First-principles data

dissociation of adsorbed NH$_{3}$ to adsorbed NH$_{2}$ and H on Ru(0001) with 2.5 preadsorbed acetylacetonate ligands per nm², 1.59 nm² cell, acac: acetylacetonate
functional: harmonic transition-state theory on r2SCAN+rVV10//rev-vdW-DF2
remark: the same calculation in rev-vdW-DF2 missed its lab check on clean surfaces' barriers; the barrier may be too high, as the path starts above the reactants' lowest state
log10 of the forward rate constant in s⁻¹ (200 °C): -2.0
log10 of the forward rate constant in s⁻¹ (300 °C): 0.8
log10 of the forward rate constant in s⁻¹ (400 °C): 2.7
log10 of the backward rate constant in s⁻¹ (300 °C, per site at unit coverages): -1.5
log10 of the reaction probability per collision from the gas (300 °C, if the layer doesn't block it): -4.2

the reaction Mo((CH3)3CN)2(N(CH3)2)2* + O* → Mo((CH3)3CN)2(CH3NCH2)(N(CH3)2)* + OH* on Mo(110)
functional: harmonic transition-state theory on r2SCAN+rVV10//rev-vdW-DF2
remark: the same calculation in rev-vdW-DF2 missed its lab check on barriers
log10 of the forward rate constant in s⁻¹ (200 °C, per site at unit coverages): -1.6
log10 of the forward rate constant in s⁻¹ (300 °C, per site at unit coverages): 0.9
log10 of the forward rate constant in s⁻¹ (400 °C, per site at unit coverages): 2.7
log10 of the backward rate constant in s⁻¹ (300 °C, per site at unit coverages): 1.6